According to rev-vdW-DF2//r²SCAN+rVV10, Br2/H/Si0.5Ge0.5(100)-(2×1) with 1 ML H, i.e. one H per surface dimer atom (adsorbed as the whole molecule, 0.82 per square nanometre) (remark: not checked against measurements; one random arrangement of the alloy; at best metastable, as a reacted form is lower in r2SCAN+rVV10) has an adsorption energy (negative if bound) of -0.44 eV.
According to RPBE-D3//r²SCAN+rVV10, Si(nPr)Cl3 adsorbed on amorphous Si3N4 with 4.3 NH2 and 4.3 NH per nm² (adsorbed as the whole molecule, 0.86 per square nanometre) (remark: not checked against measurements; one small patch, and a learned potential made the glass; the surface is metastable, as it has a lower form) has an adsorption energy (negative if bound) of -0.71 eV.
According to RPBE//rev-vdW-DF2, CH3C(O)NCH2 adsorbed on the Ru (0001) facet (remark: the same calculation in rev-vdW-DF2 missed its lab check) has an adsorption energy (negative if bound) of -1.54 eV and a formation energy (against CH4(g), NH3(g), H2O(g) and H2(g)) of 3.81 eV.
At the r²SCAN+rVV10 level, the SiH2I2/anatase TiO2(101) adsorption system with a bare substrate (adsorbed as the whole molecule, 0.86 per square nanometre) (remark: not checked against measurements; at best metastable, as a reacted form is lower in r2SCAN+rVV10) shows an adsorption energy (negative if bound) of -0.89 eV.
According to r²SCAN+rVV10//rev-vdW-DF2, SiHCl3 adsorbed on Ni-terminated δ-Ni2Si(100) (axes b < a < c) (remark: the same calculation in rev-vdW-DF2 missed its lab check; some starts fell apart, so it may be short-lived) has an adsorption energy (negative if bound) of -1.81 eV and a formation energy (against HCl(g), SiH4(g) and H2(g)) of -4.35 eV.
At the RPBE-D3//r²SCAN+rVV10 level, BCl3 adsorbed on hydroxylated monoclinic ZrO2(-111), with 4.5 bridging OH per nm² (coverage 0.75 per nm², intact) (remark: not checked against measurements; a bond of the surface opens) shows an adsorption energy (negative if bound) of -2.00 eV.
According to HSE06-D3//r²SCAN+rVV10, Hf(OMe)4 adsorbed on bare α-MoO3(010) (adsorbed as the whole molecule, 0.77 per square nanometre) (remark: not checked against measurements; counts from the monomer, though the vapour can be largely dimers) has an adsorption energy (negative if bound) of -0.43 eV.
According to RPBE//rev-vdW-DF2, SiH2Cl2 adsorbed on Si-terminated HfSi(210) (axes b < c < a) (remark: the same calculation in rev-vdW-DF2 missed its lab check) has an adsorption energy (negative if bound) of -0.65 eV and a formation energy (against HCl(g), SiH4(g) and H2(g)) of -2.07 eV.
According to rev-vdW-DF2//r²SCAN+rVV10, Hf(NMe2)4 adsorbed on bare In0.5Ga0.5As(110) (adsorbed as the whole molecule, 0.51 per square nanometre) (remark: the same calculation in r2SCAN+rVV10 missed its lab check; the alloy is an ordered stand-in) has an adsorption energy (negative if bound) of -1.47 eV.
According to ωB97M-V//r²SCAN+rVV10, WCl5 adsorbate on a bare silicon (100) substrate, p(2×2) buckled-dimer surface (adsorbed as the whole molecule, 0.85 per square nanometre) (remark: the same calculation in r2SCAN+rVV10 missed its lab check; at best metastable, as a reacted form is lower in r2SCAN+rVV10) has an adsorption energy (negative if bound) of -3.88 eV.
According to optB88-vdW//rev-vdW-DF2, cyclo[CH(CH2CH3)CH2CH2CH2CH2] adsorbed on Al/Ni-terminated NiAl(110) (remark: the same calculation in rev-vdW-DF2 missed its lab check) has an adsorption energy (negative if bound) of -0.68 eV and a formation energy (against CH4(g) and H2(g)) of 3.98 eV.
At the HSE06-D3//r²SCAN+rVV10 level, AlMe3 adsorbed on 4H-SiC(0001), with one H on each top Si atom (adsorbed as the whole molecule, 1.02 per square nanometre) (remark: not checked against measurements; counts from the monomer, though the vapour can be largely dimers) shows an adsorption energy (negative if bound) of -0.52 eV.
At the ωB97M-V//r²SCAN+rVV10 level, ZnMe2 adsorbed on bare α-Al2O3(0001) (adsorbed as the whole molecule, 0.73 per square nanometre) (remark: not checked against measurements; at best metastable, as a reacted form is lower in r2SCAN+rVV10) shows an adsorption energy (negative if bound) of -0.78 eV.
According to rev-vdW-DF2//r²SCAN+rVV10, AlMe2Cl adsorbed on α-cristobalite SiO2(101) with 4.9 Cl per nm² (adsorbed as the whole molecule, 0.61 per square nanometre) (remark: not checked against measurements; counts from the monomer, though the vapour can be largely dimers; at best metastable, as a reacted form is lower in r2SCAN+rVV10) has an adsorption energy (negative if bound) of -0.40 eV.
At the r²SCAN+rVV10 level, ZnEt2 adsorbed on GaN(0001), with NH2 on three in four of the top Ga atoms and NH3 on the rest (adsorbed as the whole molecule, 0.95 per square nanometre) (remark: not checked against measurements; the slab has an unscreened polarization field) shows an adsorption energy (negative if bound) of -0.58 eV.
According to r²SCAN+rVV10//rev-vdW-DF2, MoOCl3 adsorbed on the (110) facet of tetragonal-phase MoSi2 terminated by molybdenum and silicon (remark: the same calculation in rev-vdW-DF2 missed its lab check) has an adsorption energy (negative if bound) of -4.69 eV and a formation energy (against Mo(s), HCl(g), H2O(g) and H2(g)) of -5.16 eV.
According to rev-vdW-DF2, atomic Br adsorbed on TiN(111), with a full layer of NH in the places of the next N (coverage of 1.08 × 10¹⁴ cm⁻²) (remark: not checked against measurements; an idealized termination) has an adsorption energy (negative if bound) of -2.55 eV and an adsorption energy (against half a free Br2 molecule) of -1.31 eV.
At the RPA@PBEsol//r²SCAN+rVV10 level, AlMe3 adsorbed on bare bixbyite In2O3(111) (adsorbed as the whole molecule, 0.56 per square nanometre) (remark: not checked against measurements; counts from the monomer, though the vapour can be largely dimers; at best metastable, as a reacted form is lower in r2SCAN+rVV10) shows an adsorption energy (negative if bound) of -2.13 eV.
According to RPBE//rev-vdW-DF2, MoO2F2 adsorbed on the Mo (110) facet (remark: the same calculation in rev-vdW-DF2 missed its lab check) has an adsorption energy (negative if bound) of -2.51 eV and a formation energy (against Mo(s), HF(g), H2O(g) and H2(g)) of -3.23 eV.
At the r²SCAN+rVV10//rev-vdW-DF2 level, cyclo[CH2CH2CH2CH2CH2CH2CH2CH2] adsorbed on Si-terminated PtSi(011) (axes b < a < c) (remark: the same calculation in rev-vdW-DF2 missed its lab check) shows an adsorption energy (negative if bound) of -0.65 eV and a formation energy (against CH4(g) and H2(g)) of 5.53 eV.
At the HSE06-D3//r²SCAN+rVV10 level, N2H4 adsorbed on chlorinated monoclinic HfO2(-111), with 2.3 terminal Cl and 6.9 bridging Cl per nm² (coverage 0.76 per nm², intact) (remark: not checked against measurements) shows an adsorption energy (negative if bound) of -0.72 eV.
According to r²SCAN+rVV10//rev-vdW-DF2, N2/CoSi2(111) (Si-terminated, Si precoverage 16.1 nm⁻²) (periodic surface cell of 1.12 square nanometres) (remark: the same calculation in rev-vdW-DF2 missed its lab check on clean surfaces) has an adsorption energy (negative if bound) of -0.09 eV and a change in adsorption energy from the clean surface (positive if weaker) of 0.01 eV.
At the ωB97M-V//r²SCAN+rVV10 level, MoCl5 adsorbed on bare bixbyite Y2O3(111) (coverage 0.52 per nm², intact) (remark: not checked against measurements; at best metastable, as a reacted form is lower in r2SCAN+rVV10) shows an adsorption energy (negative if bound) of -4.46 eV.
At the rev-vdW-DF2 level, adsorbed SiH3Cl on Si-terminated Mo3Si(110) (remark: this method missed its lab check) shows an adsorption energy (negative if bound) of -1.57 eV and a formation energy (against SiH4(g), HCl(g) and H2(g)) of -2.33 eV.